[PET-OMAD-S (machine-learned potential)] hexagonal Ru3Ga (P63/mmc, hexagonal), (0001) surface, 4.3 Å slab: surface energy = 1.94 J/m2
[PW91] tetragonal tin monophosphide, (100) surface, 5.7 Å slab (remark: doubtful: it includes the strain energy of another functional's geometry): surface energy = 0.62 J/m2
[PET-OMat-S (machine-learned potential)] PtPd3Ni2Si3 (Amm2), (010) surface, 15.9 Å film: surface energy = 1.75 J/m2
[AM05] rhombohedral TaTiB2 (R-3m, rhombohedral), (10-10) surface, 5.6 Å slab (remark: doubtful: it includes the strain energy of another functional's geometry): surface energy = 2.63 J/m2
[GGA-PBE] HgS (P63mc), (10-10) surface, 3.6 Å film (remark: doubtful: it includes the strain energy of another functional's geometry): surface energy = 0.13 J/m2
[SevenNet-l3i5 (machine-learned potential)] monoclinic YNbO4 (yttrium niobate) (P2/c, monoclinic), (001) surface, 10.5 Å slab: surface energy = 0.80 J/m2
[r²SCAN+rVV10] RuNiSi2 (Pmn21), (100) surface, 9.0 Å film (remark: doubtful: it includes the strain energy of another functional's geometry): surface energy = 2.45 J/m2
[GGA-PBEsol] Hg3SSeTe (P3m1), (11-20) surface, 6.7 Å film (remark: doubtful: it includes the strain energy of another functional's geometry): surface energy = 0.20 J/m2